{"compound": "V3Rh on InAlAs2(001)", "method": "r²SCAN", "interfacial energy [J/m2]": 1.13}
{"compound": "Ni3Ge on BAs(110)", "method": "r²SCAN", "interfacial energy [J/m2]": 1.00}
{"compound": "YPt2 in contact with ZnO(10-10)", "method": "r²SCAN", "interfacial energy [J/m2]": -1.20}
{"compound": "Ir2P in contact with 6H-SiC(000-1)", "method": "r²SCAN", "interfacial energy [J/m2]": 1.17}
{"compound": "Pd3Sn in contact with AlP(001)", "method": "r²SCAN", "interfacial energy [J/m2]": 0.62}
{"compound": "TiNi on 3C-SiC(001)", "method": "r²SCAN", "interfacial energy [J/m2]": 1.50}
{"compound": "TiPt8 on GaN(000-1)", "method": "r²SCAN", "interfacial energy [J/m2]": 0.68}
{"compound": "Li in contact with ZnO(10-10)", "method": "r²SCAN", "interfacial energy [J/m2]": -7.51}
{"compound": "Ru in contact with GaAs(110)", "method": "r²SCAN", "interfacial energy [J/m2]": 1.38}
{"compound": "TiSe on ZnTe(001)", "method": "r²SCAN", "interfacial energy [J/m2]": 0.48}
{"compound": "Pt2Ga3 in contact with InAlP2(110)", "method": "r²SCAN", "interfacial energy [J/m2]": 0.87}
{"compound": "PdIn on AlN(0001)", "method": "r²SCAN", "interfacial energy [J/m2]": 2.06}
{"compound": "ScGe on CdTe(001)", "method": "r²SCAN", "interfacial energy [J/m2]": 0.15}
{"compound": "Zr5Ge3 in contact with AlGaN2(000-1)", "method": "r²SCAN", "interfacial energy [J/m2]": 1.38}
{"compound": "Ti2Ga3 on InGaAs2(110)", "method": "r²SCAN", "interfacial energy [J/m2]": 0.60}
{"compound": "LaSi in contact with Si(001), with Sn segregation", "method": "r²SCAN", "interfacial energy [J/m2]": 0.51}
{"compound": "VZn3 in contact with Si(110)", "method": "r²SCAN", "interfacial energy [J/m2]": 0.84}
{"compound": "Be in contact with 4H-SiC(0001)", "method": "r²SCAN", "interfacial energy [J/m2]": 2.02}
{"compound": "Tb in contact with AlAs(001)", "method": "r²SCAN", "interfacial energy [J/m2]": -2.03}
{"compound": "YAs in contact with InAlAs2(001)", "method": "r²SCAN", "interfacial energy [J/m2]": 1.12}
{"compound": "TiSb2 in contact with c-BN(001)", "method": "r²SCAN", "interfacial energy [J/m2]": 3.88}
{"compound": "V3B2 in contact with Ge(111)", "method": "r²SCAN", "interfacial energy [J/m2]": 1.55}
{"compound": "Ba in contact with InP(001)", "method": "r²SCAN", "interfacial energy [J/m2]": -1.86}
{"compound": "La in contact with ZnS(001)", "method": "r²SCAN", "interfacial energy [J/m2]": -4.99}